Calculated properties

Formula	Space group	Case	Functional	Remark	Result
CuAl₂	No. 140	Al randomly substituted for Cu, 2.9 per 100 lattice sites, or 9% of the Cu sites, atoms at rest, averaged over directions	r2SCAN + Kubo-Greenwood on PBEsol geometries	not checked against measurements; the extrapolation to zero broadening is over 20% unsure; may be somewhat high, as the method gives the perfect crystal a resistivity too	residual resistivity 3.4 μΩ cm; residual resistivity per defect concentration 1.2 μΩ cm per % of sites
Al₃Ti	No. 139	randomly distributed O interstitials, D022 structure, 12.0 per 100 lattice sites, atoms at rest, averaged over directions	PBEsol + Kubo-Greenwood	not checked against measurements	residual resistivity 180 μΩ cm; residual resistivity per defect concentration 15 μΩ cm per % of sites
Mo	Im-3m	randomly placed interstitial N atoms, 12.0 per 100 lattice sites, atoms at rest, averaged over directions	PBEsol + Kubo-Greenwood	not checked against measurements	residual resistivity 59.1 μΩ cm; residual resistivity per defect concentration 4.9 μΩ cm per % of sites
TiN	Fm-3m	randomly placed O atoms on N sites, 5.8 per 100 lattice sites, or 12% of the N sites, atoms at rest, averaged over directions	LDA + Kubo-Greenwood on PBEsol geometries	not checked against measurements	residual resistivity 23.0 μΩ cm; residual resistivity per defect concentration 4.0 μΩ cm per % of sites
Cu	No. 225	randomly distributed C interstitials, 5.8 per 100 lattice sites, atoms at rest, averaged over directions	r2SCAN + Kubo-Greenwood on PBEsol geometries	not checked against measurements	residual resistivity 45.5 μΩ cm; residual resistivity per defect concentration 7.9 μΩ cm per % of sites
CoSi₂	No. 225	randomly distributed H interstitials, 5.8 per 100 lattice sites, atoms at rest, averaged over directions	r2SCAN + Kubo-Greenwood on PBEsol geometries	not checked against measurements; the extrapolation to zero broadening is over 20% unsure	residual resistivity 7.5 μΩ cm; residual resistivity per defect concentration 1.3 μΩ cm per % of sites
a-V₃Si	-	melt-quenched, atoms at rest	r2SCAN + Kubo-Greenwood on PBEsol geometries	this method missed its lab check on glasses; a learned potential made the glass	residual resistivity 167 μΩ cm
Ti	P63/mmc	randomly placed Si atoms on Ti sites, 6.2 per 100 lattice sites, atoms at rest, averaged over directions	r2SCAN + Kubo-Greenwood on PBEsol geometries	not checked against measurements	residual resistivity 115 μΩ cm; residual resistivity per defect concentration 18 μΩ cm per % of sites